Calculated properties

crystal; case; functional; remark; result
gallium(III) nitride; lithium–zinc defect pair (Li(Ga)–Zn(Ga)), spin magnetic moments of 2 and 1 μB in charge states -1 and -2, respectively; HSE06 + one-dimensional multiphonon theory; "the pair isn't bound at some charges; from an extrapolated curve; near or past the s-wave limit, so it only shows fast capture; such values missed their lab check badly, and real capture can be far faster"; "direct multiphonon capture cross-section at 300 K (hole capture at charge -2) 1.3e-13 cm²; direct multiphonon capture cross-section at 150 K (hole capture at charge -2) 1.8e-13 cm²; direct multiphonon capture cross-section at 450 K (hole capture at charge -2) 1.3e-13 cm²; direct multiphonon capture coefficient at 300 K (hole capture at charge -2) 1.3e-06 cm³/s; activation energy of the capture cross-section near 300 K (hole capture at charge -2) 0.00 eV"
baddeleyite-type hafnium dioxide; carbon–lanthanum defect pair (C(O)–La(Hf)), O sublattice position coordinated by 3 Hf atoms, mean separation 2.08 Å, total spin magnetization 1 μB (charge state +2), 2 μB (charge state +1), metastable state of the +1 defect; HISS + one-dimensional multiphonon theory with HSE06 coupling; "it has rearranged away from the named sites; one charge is never the lowest (negative U); other routes probably dominate; such values missed their lab check badly, and real capture can be far faster"; direct multiphonon capture cross-section at 300 K (electron capture at charge +2) 1.5e-15 cm²